Calculated properties

With PET-OMat-S (machine-learned potential), we obtain for the (010) surface of Sc3Te2S2 in C2/m (9.4 Å film) a surface energy σ of 0.6 J m-2.
With HSE06 hybrid DFT, we obtain for In2BiO5 in C2/c (remark: doubtful: the average over energy may be far from the value at the Fermi level itself, and can even change the other way) a DOS near EF (about ±0.4 eV) of 0.180 states/eV per atom.
Calculations on a nanosheet of Hf₂TaSSe₅ in Cm, No. 8 (2 layers) with BEEF-vdW yield a DOS near EF (about ±0.2 eV) of 0.330 states/eV per atom.
With rMS-RPBEl, we obtain for Nb₉BiS₁₇ in R3m, No. 160 a DOS near EF (about ±0.4 eV) of 0.462 states/eV per atom.
With SOGGA, we obtain for a neutral Al-on-Ni antisite defect (site 1 of 3) in Ru₂CoNi₃Al₆ in P3m1, No. 156 (36-atom cell, from the pure elements) (remark: doubtful: it includes the strain energy of another functional's geometry) an E_f of 1.2 eV.
Calculations on a film with its surfaces parallel to the (101) planes of Ta₃B₂ (about 9 Å thick, with Hf for the outermost Ta) with HSE06 hybrid DFT yield a DOS near EF (about ±0.2 eV) of 0.349 states/eV per atom.
With HSE06 hybrid DFT, we obtain for Ti on the vanadium site (5-fold site) in V₄N₃ in I4/mmm, No. 139 (1 in 20) a DOS near EF (about ±0.4 eV) of 0.409 states/eV per atom.
With HSE06 hybrid DFT, we obtain for Ca on the La site in La₃Fe₅O₁₂ garnet (1 in 12) a calculated largest energy gap near the Fermi level of 2.478 eV, a net spin magnetisation per cell of 99 μ_B and a maximum spin magnetic moment on a single atom of 4.245 μ_B.
With r2SCAN meta-GGA, we obtain for RuRh₂Co₂Al₅ in P2/m, No. 10 an average nearest-neighbor distance around Ru (CN = 8) of 2.530 Å and an average nearest-neighbor distance around Rh (CN = 8) of 2.562 Å.
Calculations on the KMnSbI₆(11-20) surface in P312, No. 149 (11.3 Å film) with r2SCAN meta-GGA yield an E_vac − E_CBM of 4.1 eV.
Calculations on Mg₂HgS₃ in Fdd2, No. 43 with HSE06 hybrid DFT yield a ΔEf of -1.1 eV per atom.
With DFT-LDA, we obtain for Ni on the Au site in SrAu₄Sn in F-43m, No. 216 (1 in 16) (remark: doubtful: the moment doesn't fit the electron count, so bands are partly filled on this k-mesh) a net spin magnetisation per cell of 0.586 μ_B and a maximum spin magnetic moment on a single atom of 0.159 μ_B.
With HSE06 hybrid DFT, we obtain for the Bi₂SSe₂(010) surface in Pnma, No. 62 (8.1 Å film) a surface energy σ of 0.2 J m-2.
Calculations on Al substituting for Ga in Zr4GaSb in P4/mcc (1 in 4) with r2SCAN meta-GGA yield a substitution energy of 0.5 eV.
Calculations on the (010) surface of Sr2ZnPBi in P21/m (6.7 Å film) with r2SCAN+SOC (remark: doubtful: it includes the strain energy of another functional's geometry) yield a surface energy σ of 0.8 J m-2.
Calculations on the (010) surface of SrAu2Sn2 in P21/m (4.6 Å film) with DFT (PBEsol) yield an electron work function of 3.5 eV.
Calculations on the MoCr₂(10-10) surface in P6₃/mmc, No. 194 (8.2 Å film) with HSE06 hybrid DFT (remark: doubtful: it includes the strain energy of another functional's geometry) yield a surface energy σ of 3.2 J m-2.
With DFT (PBEsol), we obtain for MgCd₂STe₂ in Immm, No. 71 an elastic-constant Debye temperature TD of 245.0 K.
With r2SCAN meta-GGA, we obtain for Br on the B site in CuBC₄N₄ in P-43m, No. 215 (1 in 4) a net spin magnetisation per cell of 2 μ_B and a maximum spin magnetic moment on a single atom of 1.024 μ_B.
Calculations on KHgS in C2/m, No. 12 with r2SCAN+rVV10 yield a hole effective mass (harmonic mean over directions) of 1.524 m_0.
With HSE06 hybrid DFT, we obtain for Cl on the Se site (site 2 of 5) in Zn₇Se₅Te₂ in R3m, No. 160 (1 in 15) a calculated largest energy gap near the Fermi level of 1.057 eV and a calculated energy gap between occupied and unoccupied states of 0.000 eV.
With r2SCAN meta-GGA, we obtain for a neutral Cd-site vacancy (next to 2 Se and 2 Te) in Cd₂Zn₂SeTe₃ in Pm, No. 6 (32-atom cell) a calculated largest energy gap near the Fermi level of 1.433 eV and a calculated energy gap between occupied and unoccupied states of 0.000 eV.
Calculations on the (100) surface of Cs5AuBr4 in I4/mmm (10.2 Å film) with AM05 yield a calculated bandgap energy of 3.0 eV.
Calculations on YVO4 in I41/amd with vdW-DF2 yield a calculated largest energy gap near the Fermi level of 2.676 eV and a calculated energy gap between occupied and unoccupied states of 2.676 eV. In the lab, it shows a band gap of 3.8 eV.
With r2SCAN meta-GGA, we obtain for LaYAu₈Ag₄ in P4/mmm, No. 123 a DOS near EF (about ±0.4 eV) of 0.440 states/eV per atom and a mixing energy relative to LaAu₄Ag₂ and YAu₄Ag₂ in the I4/mmm structure of 1.027 meV per atom.
Calculations on Y₂SnTe₄ in P-1, No. 2 with HSE06 hybrid DFT yield a calculated largest energy gap near the Fermi level of 0.890 eV and a calculated energy gap between occupied and unoccupied states of 0.890 eV.
With DFT (PBEsol), we obtain for Mg₅In in Amm2, No. 38 a volume of 22 Å³/atom.
Calculations on the Lu₂Zr₂O₇(110) surface in C2/m, No. 12 (5.4 Å film) with HSE06 hybrid DFT yield a mean nearest-neighbour distance of 1.994 Å, a distance between the top and bottom atomic planes of the slab of 4.463 Å and a minimum interatomic distance of 1.941 Å.
With r2SCAN meta-GGA, we obtain for the (100) surface of FeCoGa in I4mm (5.7 Å film) a DOS near EF (about ±0.2 eV) of 0.575 states/eV per atom and a maximum spin magnetic moment on a single atom of 2.920 μ_B.
With DFT (PBEsol), we obtain for Sc4C3 in I-43d a ΔEf of -0.6 eV per atom.
With DFT-LDA, we obtain for MgZrNi in P-62m, No. 189 a DOS near EF (about ±0.4 eV) of 0.899 states/eV per atom.
With HISS, we obtain for the CaAg₂GeF₈(010) surface in Cmmm, No. 65 (11.4 Å film) an E_vac − E_CBM of 3.4 eV.